Calculated properties

alpha-MoTe₂ | PBEsol (remark: doubtful) | hole mass (harmonic mean over directions) 1.514 m_e
Mo1 Si6 W2 (C2/m), arsenic on the silicon site (next to 2 Mo, 5 Si and 3 W), 1 out of 30 | r2SCAN+rVV10 (remark: doubtful: it includes the strain energy of another functional's geometry) | substitution energy 1.17 eV
4H-SiC (P6₃mc), antimony on the silicon site (site 1 of 2), 1 out of 16 | PBE | calculated widest gap near the Fermi level 2.152 eV | calculated gap between filled and empty levels 0.000 eV [experimental value: undoped SiC (4H, P63mc): band gap 3.23 eV (300 K)]
ordered Sn₀.₅Ge₀.₅O₂ (P2₁2₁2), (010) face, t_film = 5.1 Å | HSE06@PBE | ionization potential 8.76 eV
alpha-MoB, (110) face, t_film = 5.5 Å | r2SCAN (remark: doubtful: it includes the strain energy of another functional's geometry) | surface energy 2.85 J/m²
rock salt ZrN, (001) face, t_film = 20.4 Å | WC | work function 2.13 eV [experimental value: ZrN (Fm-3m): work function 3.9 eV]
Ga2 In1 O6 Sc1 (P3̄m1), (101̄0) face, t_film = 8.6 Å | PBEsol | electron affinity 4.54 eV
rock-salt TiC (Fm-3m), neutral C vacancy, 32-atom cell, Ti-rich | r2SCAN+rVV10 (remark: doubtful: it includes the strain energy of another functional's geometry) | defect formation energy -0.92 eV
BSbO4 (I41/amd), (110) surface, 6.7 Å film | HSE06@PBE | electron affinity 6.15 eV
Pb2 Pd1 Sn2 (P2/c), (100) face, t_film = 18.1 Å | PBE | work function 3.85 eV
Pd1 Si2 Ti1 (P2₁/m), (010) face, t_film = 7.0 Å | PBEsol | mean distance to the nearest neighbour 2.414 Å | distance between the film's outermost nuclei 5.660 Å | shortest distance between two atoms 2.315 Å
ordered Sc₀.₈In₀.₂N (C2/m), oxygen on the nitrogen site (next to 2 In and 4 Sc), 1 out of 15 | PBE | substitution energy -2.76 eV